{"formula": "orthorhombic GaAu(001) surface", "sg": "#62", "case": "6.5 Å film", "xc": "MACE-MPA-0 (machine-learned potential)", "γ_surf [J/m2]": 0.58}
{"formula": "orthorhombic perovskite InLaO₃(100) surface", "case": "5.9 Å film", "xc": "DFT-PBEsol", "γ_surf [J/m2]": 1.03}
{"formula": "hcp Cu(101̄0) surface", "sg": "#194", "case": "13.1 Å film", "xc": "DFT-PBEsol", "γ_surf [J/m2]": 1.71, "experiment": "Cu (Fm-3m): mean surface energy = 1.72 J/m² (solid at melting point)"}
{"formula": "rhombohedral Ga₄CdAs₄Se(112̄0) surface", "sg": "#160", "case": "4.1 Å film", "xc": "MACE-MPA-0 (machine-learned potential)", "γ_surf [J/m2]": 0.43}
{"formula": "HfSnO4", "sg": "Cmmm", "case": "(010) surface, 10.2 Å film", "xc": "DFT-PBE", "remark": "doubtful: it includes the strain energy of another functional's geometry", "γ_surf [J/m2]": 1.26}
{"formula": "NiAs-type CrSb", "sg": "P63/mmc", "case": "(11-20) surface, 7.9 Å film", "xc": "DFT-PBEsol", "γ_surf [J/m2]": 1.28}
{"formula": "orthorhombic TiCaO₃(001) surface", "sg": "#62", "case": "8.0 Å film", "xc": "DFT-PBE", "remark": "doubtful: it includes the strain energy of another functional's geometry", "γ_surf [J/m2]": 0.96}
{"formula": "tetragonal ZrHf₂CN₂(001) surface", "sg": "#139", "case": "13.9 Å film", "xc": "MACE-MPA-0 (machine-learned potential)", "γ_surf [J/m2]": 1.38}